Simulation summary

- LaIrPt (Imma): PBEsol a 5.402 Å, unit-cell parameter b 5.451 Å, unit cell dimension c 7.701 Å, mass density 15.41 g/cm³, average nearest-neighbor distance 2.866 Å
- ordered Ga0.5Al1.5NAs (Cmm2): HSE12 calculated E_gap 0.00 eV